Relaxed structures from a DFT study of an SnS-type monolayer of PbSnSe2 (Sn and Se above, Pb and Se below)

They can include metastable forms, forms that only their symmetry keeps from distorting, and reference structures, such as a clean host or a free molecule. Many lattices were held, and may come from another functional.

A free-standing sheet (1 Pb, 2 Se and 1 Sn atoms), relaxed in r2SCAN+rVV10 with the lattice free:
4
Lattice="4.4032 0 0 0 4.2867 0 0 0 17" pbc="T T F"
Pb 2.453 2.143 7.07
Se 0.115 0 7.232
Se 2.258 2.143 9.833
Sn 0.361 0 9.93

A free-standing sheet (1 Pb, 2 Se and 1 Sn atoms), relaxed in r2SCAN+rVV10:
4
Lattice="4.4032 0 0 0 4.2867 0 0 0 17" pbc="T T F"
Pb 2.398 2.143 7.093
Se 0.196 0 7.212
Sn 0.196 0 9.905
Se 2.398 2.143 9.854

A free-standing sheet (1 Pb, 2 Se and 1 Sn atoms), relaxed in r2SCAN+rVV10:
4
Lattice="4.4032 0 0 0 4.2867 0 0 0 17" pbc="T T F"
Pb 2.453 2.143 7.056
Se 0.115 0 7.214
Se 2.259 2.143 9.819
Sn 0.361 0 9.912

A free-standing sheet (1 Pb, 2 Se and 1 Sn atoms), relaxed in r2SCAN+rVV10 with the lattice free:
4
Lattice="4.3185 0 0 0 4.3185 0 0 0 17" pbc="T T F"
Pb 2.352 2.159 7.083
Se 0.192 0 7.217
Se 2.352 2.159 9.849
Sn 0.192 0 9.915

A free-standing sheet (1 Pb, 2 Se and 1 Sn atoms), relaxed in r2SCAN+rVV10 with the lattice free:
4
Lattice="4.3361 0.0163 0 0.0163 4.3361 0 0 0 17" pbc="T T F"
Pb 2.394 2.202 7.076
Se 0.164 4.291 7.224
Se 2.29 2.098 9.841
Sn 0.293 0.101 9.923

A free-standing sheet (1 Pb, 2 Se and 1 Sn atoms), relaxed in r2SCAN+rVV10:
4
Lattice="4.4032 0 0 0 4.2867 0 0 0 17" pbc="T T F"
Pb 2.398 2.17 7.083
Se 0.196 4.23 7.22
Se 2.398 2.037 9.845
Sn 0.196 0.136 9.916

A free-standing sheet (1 Pb, 2 Se and 1 Sn atoms), relaxed in r2SCAN+rVV10 while held at one point of the path of reversal:
4
Lattice="4.4032 0 0 0 4.2867 0 0 0 17" pbc="T T F"
Pb 2.414 2.139 7.064
Se 0.157 0.012 7.197
Se 2.313 2.165 9.827
Sn 0.304 4.257 9.894

A free-standing sheet (1 Pb, 2 Se and 1 Sn atoms), relaxed in r2SCAN+rVV10:
4
Lattice="4.4032 0 0 0 4.2867 0 0 0 17" pbc="T T F"
Pb 2.342 2.143 7.07
Se 0.277 0 7.232
Se 2.537 2.143 9.833
Sn 0.031 0 9.93

A free-standing sheet (1 Pb, 2 Se and 1 Sn atoms), relaxed in r2SCAN with the lattice free:
4
Lattice="4.4647 0 0 0 4.2945 0 0 0 17" pbc="T T F"
Pb 2.521 2.147 7.056
Se 0.097 0 7.216
Se 2.258 2.147 9.816
Sn 0.384 0 9.912

A free-standing sheet (1 Pb, 2 Se and 1 Sn atoms), relaxed in r2SCAN:
4
Lattice="4.4647 0 0 0 4.2945 0 0 0 17" pbc="T T F"
Pb 2.431 2.147 7.101
Se 0.199 0 7.207
Sn 0.199 0 9.898
Se 2.431 2.147 9.857

A free-standing sheet (1 Pb, 2 Se and 1 Sn atoms), relaxed in r2SCAN:
4
Lattice="4.4647 0 0 0 4.2945 0 0 0 17" pbc="T T F"
Pb 2.521 2.147 7.056
Se 0.097 0 7.216
Se 2.258 2.147 9.815
Sn 0.384 0 9.913

A free-standing sheet (1 Pb, 2 Se and 1 Sn atoms), relaxed in r2SCAN with the lattice free:
4
Lattice="4.3387 0 0 0 4.3387 0 0 0 17" pbc="T T F"
Pb 2.363 2.169 7.087
Se 0.193 0 7.213
Sn 0.193 0 9.911
Se 2.363 2.169 9.853

A free-standing sheet (1 Pb, 2 Se and 1 Sn atoms), relaxed in r2SCAN with the lattice free:
4
Lattice="4.3633 0.0229 0 0.0229 4.3633 0 0 0 17" pbc="T T F"
Pb 2.425 2.232 7.08
Se 0.163 4.31 7.221
Se 2.293 2.1 9.843
Sn 0.305 0.112 9.919

A free-standing sheet (1 Pb, 2 Se and 1 Sn atoms), relaxed in r2SCAN:
4
Lattice="4.4647 0 0 0 4.2945 0 0 0 17" pbc="T T F"
Pb 2.431 2.188 7.089
Se 0.199 4.229 7.217
Se 2.431 2.02 9.846
Sn 0.199 0.152 9.911

A free-standing sheet (1 Pb, 2 Se and 1 Sn atoms), relaxed in r2SCAN while held at one point of the path of reversal:
4
Lattice="4.4647 0 0 0 4.2945 0 0 0 17" pbc="T T F"
Pb 2.406 2.147 7.096
Se 0.177 0 7.209
Sn 0.314 0 9.903
Se 2.363 2.147 9.856

A free-standing sheet (1 Pb, 2 Se and 1 Sn atoms), relaxed in r2SCAN while held at one point of the path of reversal:
4
Lattice="4.4647 0 0 0 4.2945 0 0 0 17" pbc="T T F"
Pb 2.445 2.124 7.069
Se 0.164 0.047 7.196
Se 2.362 2.235 9.828
Sn 0.288 4.183 9.89

A free-standing sheet (1 Pb, 2 Se and 1 Sn atoms), relaxed in r2SCAN:
4
Lattice="4.4647 0 0 0 4.2945 0 0 0 17" pbc="T T F"
Pb 2.341 2.147 7.071
Se 0.3 0 7.232
Se 2.604 2.147 9.831
Sn 0.014 0 9.929

A free-standing sheet (1 Pb, 2 Se and 1 Sn atoms), relaxed in PBEsol:
4
Lattice="4.2901 0 0 0 4.2819 0 0 0 17" pbc="T T F"
Se 0.175 0 7.139
Pb 2.341 2.141 7.12
Sn 0.235 0 9.848
Se 2.304 2.141 9.893

A free-standing sheet (1 Pb, 2 Se and 1 Sn atoms), relaxed in PBEsol with the lattice free:
4
Lattice="4.2853 0.0015 0 0.0015 4.2853 0 0 0 17" pbc="T T F"
Pb 2.339 2.148 7.114
Se 0.179 4.272 7.134
Sn 0.225 0.034 9.843
Se 2.309 2.118 9.887

A free-standing sheet (1 Pb, 2 Se and 1 Sn atoms), relaxed in PBEsol:
4
Lattice="4.2901 0 0 0 4.2819 0 0 0 17" pbc="T T F"
Pb 2.336 2.147 7.115
Se 0.191 4.263 7.134
Sn 0.191 0.05 9.842
Se 2.336 2.104 9.887

A free-standing sheet (1 Pb, 2 Se and 1 Sn atoms), relaxed in PBEsol while held at one point of the path of reversal:
4
Lattice="4.2901 0 0 0 4.2819 0 0 0 17" pbc="T T F"
Se 0.124 0 7.142
Pb 2.35 2.141 7.104
Sn 0.338 0 9.853
Se 2.242 2.141 9.879

A free-standing sheet (1 Pb, 2 Se and 1 Sn atoms), relaxed in PBEsol while held at one point of the path of reversal:
4
Lattice="4.2901 0 0 0 4.2819 0 0 0 17" pbc="T T F"
Pb 2.336 2.144 7.117
Se 0.191 4.272 7.133
Sn 0.191 0.026 9.842
Se 2.336 2.122 9.889

A free-standing sheet (1 Pb, 2 Se and 1 Sn atoms), relaxed in LDA:
4
Lattice="4.2441 0 0 0 4.243 0 0 0 17" pbc="T T F"
Pb 2.316 2.121 7.116
Se 0.171 0 7.159
Sn 0.232 0 9.851
Se 2.281 2.121 9.874

A free-standing sheet (1 Pb, 2 Se and 1 Sn atoms), relaxed in LDA with the lattice free:
4
Lattice="4.2435 0.0003 0 0.0003 4.2435 0 0 0 17" pbc="T T F"
Pb 2.313 2.124 7.12
Se 0.183 4.237 7.164
Sn 0.205 0.016 9.856
Se 2.3 2.111 9.878

A free-standing sheet (4 Pb, 8 Se and 4 Sn atoms), loosely relaxed in r2SCAN+rVV10:
16
Lattice="8.8064 0 0 0 8.5734 0 0 0 17" pbc="T T F"
Pb 2.303 2.223 7.085
Pb 6.661 2.222 7.085
Pb 2.258 6.509 7.085
Pb 6.706 6.51 7.085
Se 0.079 0.035 7.212
Se 4.482 0.126 7.212
Se 4.482 4.322 7.213
Se 0.078 4.413 7.212
Se 2.137 2.224 9.85
Se 6.826 2.224 9.85
Se 2.423 6.51 9.85
Se 6.541 6.511 9.85
Sn 0.078 0.219 9.913
Sn 0.078 4.227 9.913
Sn 4.482 4.506 9.913
Sn 4.481 8.514 9.913

A free-standing sheet (4 Pb, 8 Se and 4 Sn atoms), loosely relaxed in r2SCAN+rVV10:
16
Lattice="8.8064 0 0 0 8.5734 0 0 0 17" pbc="T T F"
Pb 6.792 2.122 7.077
Pb 2.372 2.155 7.077
Pb 2.389 6.409 7.077
Pb 6.776 6.442 7.077
Se 4.686 0.014 7.223
Se 0.23 0.082 7.215
Se 0.282 4.301 7.224
Se 4.633 4.369 7.215
Se 2.585 2.159 9.843
Se 6.801 2.284 9.84
Se 6.987 6.446 9.843
Se 2.398 6.571 9.84
Sn 4.608 4.148 9.915
Sn 0.027 4.283 9.923
Sn 0.205 8.434 9.915
Sn 4.43 8.57 9.923
